Simulation summary

crystal, symmetry, system, functional, result
tetragonal Y5Sc4, I4/mmm, -, r2SCAN, site moments (Sc) 0.37 μB
tetragonal CaLa2SbN, P4/mmm, -, r2SCAN+rVV10, volume 24.9 Å³ per atom
orthorhombic Tl3TaSe2S2, Fmm2, -, r2SCAN+rVV10 shifted to the HSE06 gap, computed onset above band gap 0.31 eV; onset of direct absorption at 10 per μm 3.08 eV; direct absorption at 589 nm 0.00 per μm; efficiency of an ideal solar cell 0.5 μm thick by direct absorption 7.2 %
monoclinic Ba2Zn4Ga, P21/m, -, r2SCAN, width of hyperbolic range 0.00 eV; mean interband ε2 from 800 to 2500 nm 34
rhombohedral Mg3HfFe8, R3m, -, r2SCAN, plasma frequency 3.74 eV; rms Fermi velocity 3.31 ×10⁵ m/s; resistivity times mean free path 16.2 ×10⁻¹⁶ Ω m²; lowest plasma frequency 3.59 eV; highest plasma frequency 3.82 eV; resistivity times mean free path along best axis 16.1 ×10⁻¹⁶ Ω m²
triclinic CrNb2Te6, P-1, -, r2SCAN+rVV10, net magnetic moment 0.00 μB per atom
rhombohedral Ti6GaN, R-3, -, r2SCAN, formation energy -0.67 eV per atom
tetragonal Sr2LaGaO, P4/mmm, -, r2SCAN+rVV10, volume 25.7 Å³ per atom
orthorhombic Nb6AlSn, Amm2, -, r2SCAN, permittivity at 633 nm (ε1) -0.02; permittivity at 633 nm (ε2) 26
tetragonal Mg4Pd5Ag, P4/mmm, -, r2SCAN, absorption of a small sphere in water (400 to 700 nm) 27 μm²/μm³; absorption of a small sphere in water (700 to 1350 nm) 4.5 μm²/μm³
orthorhombic K2AgF3, Immm, -, r2SCAN, mean electron effective mass 0.60 electron masses
tetragonal Zr2Ru5SnSi2, P4/mbm, recoil-free γ-ray resonance absorption by tin-119, r2SCAN, isomer shift against CaSnO3 or SnO2 (Sn) 1.30 mm/s; quadrupole splitting (Sn) -0.85 mm/s; field gradient Vzz (Sn) 10.2 ×10²¹ V/m²; field gradient's asymmetry (Sn) 0.00
trigonal NbNiP8, P-31c, -, r2SCAN, formation energy -0.35 eV per atom
tetragonal MgGaTiO4, P4122, -, r2SCAN+U, nearest neighbours (Ga–O) 1.87 Å; nearest neighbours (Ti–O) 2.02 Å; nearest neighbours (Mg–O) 2.06 Å
tetragonal Ba2Pt4In3Sn, P-4m2, -, r2SCAN, mean Bader basin volume (Ba) 25.8 Å³; mean Bader basin volume (Pt) 27.8 Å³; mean Bader basin volume (In) 19.9 Å³; mean Bader basin volume (Sn) 22.5 Å³
NaLiReBr6, P-31c, -, HSE06, computed band gap 2.71 eV